rev-vdW-DF2 predicts that tetragonal MgF2 (magnesium fluoride) [P42/nmc] has a ΔEf of -3.57 eV per atom. In experiments on MgF2 (P42/mnm), the formation enthalpy is -1124.2 kJ/mol (298 K).
r2SCAN meta-GGA predicts that Cr3CAs [Cmcm] has a ΔEf of -0.11 eV per atom.